First-principles data

When H migration by the interstitial mechanism in TaSi2 (P6222) (at the highest saddle for diffusion in three dimensions, H next to 3 Si and 1 Ta) is calculated with r2SCAN, the lower H vibrational frequency ħω normal to the jump path in a rigid host lattice is 132 meV and the higher H vibrational frequency ħω normal to the jump path in a rigid host lattice is 205 meV.